First-principles data

Within HSE06, cubic VCsN2 (space group Fd-3m) is found to have a computed VBM–CBM gap of 1.3 eV.